Simulation summary

We ran DFT (LDA) on In1 Li5 O4 [P2/m, No. 10] and found that its calculated band-gap energy is 3.35 eV.

Experimentally, unstrained MnAlF5 (phase not stated) has an ordered moment of 4.05 μB (for Mn, 1.2 K). We ran r2SCAN+rVV10 on MnAlF5 [Immm] (+0.8% biaxial strain in the (100) plane) and found that its maximum site-projected spin moment is 4.376 μ_B, its E_strain is 1.173 meV atom⁻¹ and its mean in-plane normal stress in the tension-positive convention is 1.915 GPa.

When Al2 B1 N3 [Cc, No. 9] (+2% equibiaxial strain in (100)) is calculated with DFT-PBEsol, the calculated band-gap energy is 2.80 eV.

We ran DFT-HSE06 on Er1 Mn1 Ni4 [F-43m, No. 216] and found that its magnetization M is 1.51 μB per atom.

We ran HSE12 on Cu3Au-type PtCu3 and found that its average volume per atom is 12.8 Å^3/atom.

We ran DFT (LDA) on IrAl [Pm] (on the lattice of AgAl) (remark: doubtful: the average over energy may be far from the value at the Fermi level itself, and can even change the other way) and found that its density of electronic states g(E) within roughly 0.2 eV on either side of the Fermi level is 0.400 states/eV per atom.

When L12 AlCu3 [Pm-3m] is calculated with SevenNet-0 (machine-learned potential) (remark: without LO-TO splitting), the maximum zone-center phonon frequency (no LO-TO splitting) is 286 cm-1.

We ran vdW-DF-cx on Ir1 Mg4 Pt1 Si2 [P-6m2, No. 187] and found that its density of electronic states g(E) within roughly 0.2 eV on either side of the Fermi level is 0.159 states/eV per atom.

We ran MACE-MPA-0 (machine-learned potential) on Bi1 O2 S2 Sb1 [Cmcm, No. 63] and found that its E_form is -0.86 eV/atom.

We ran rVV10 on 1T-VTe2 [P-3m1] (remark: without LO-TO splitting) and found that its maximum zone-center phonon frequency (no LO-TO splitting) is 248 cm-1.

We ran MS-B86bl on C1 Ge5 Si2 [Cmm2, No. 35] and found that its average volume per atom is 19.0 Å^3/atom.

We ran DFT (LDA) on C1 Ge3 Si4 [P-43m, No. 215] and found that its average volume per atom is 17.4 Å^3/atom.

When Cd3 Pd2 [P-3m1, No. 164] is calculated with MACE-MPA-0 (machine-learned potential), the E_form is -0.32 eV/atom.

When Pb3 Se3 Sn1 Te1 [R3m, No. 160] is calculated with DFT-PBEsol, the harmonic mean of the directional hole effective masses is 0.493 m0, the C11 is 55.52 GPa, the C12 is 51.34 GPa, the C13 is 5.52 GPa and the C33 is 21.75 GPa.

When Pb1 Ti3 [Cmcm, No. 63] is calculated with r2SCAN+SOC, the E_form is -0.13 eV/atom.

When La2 S1 Te1 [P6_3/mmc, No. 194] is calculated with DFT-HSE06, the average volume per atom is 29.4 Å^3/atom.